Simulation summary

| formula | symmetry | case | theory | remark | common logarithm of the equilibrium S-to-host atom ratio in solid solution at 100 °C | common logarithm of the equilibrium S-to-host atom ratio in solid solution at 400 °C | common logarithm of the equilibrium S-to-host atom ratio in solid solution at 800 °C |
|---|---|---|---|---|---|---|---|
| hexagonal tantalum disilicide | P6222 | interstitial S, S on the Si site with the host atom pushed off it, p(S2) = 1 bar, assuming no compound formation | PBEsol on rescaled r2SCAN geometries | not checked against measurements | -60.7 | -35.7 | -24.1 |
| Ni2Al3 | P-3m1 | interstitial S, S takes a site of Ni and pushes that atom out, under 1 bar of S2, if no compound forms | r2SCAN+rVV10 on rescaled r2SCAN geometries | not checked against measurements; the lowest interstitial has a host atom off its site, which may take a high barrier to reach; in the undisturbed crystal it would dissolve less, bind to vacancies more strongly and perhaps move faster | -11.9 | -8.6 | -7.0 |
| Ti2N | P42/mnm | interstitial S, S takes a site of N and pushes that atom out, under 1 bar each of H2S and H2, if no compound forms | r2SCAN | not checked against measurements; the lowest interstitial has a host atom off its site, which may take a high barrier to reach; in the undisturbed crystal it would dissolve less, bind to vacancies more strongly and perhaps move faster | -3.1 | -2.9 | -2.6 |